Mg_1 on clean NiAl(110); r2SCAN+rVV10 (remark: this method missed its lab check on metal adatoms); adsorption energy relative to the free atom (negative = bound): -2.050 eV
Ga_1 on clean AlN(10-10); rev-vdW-DF2 (remark: the same calculation in r2SCAN+rVV10 missed its lab check on metal adatoms); adsorption energy relative to the free atom (negative = bound): -2.160 eV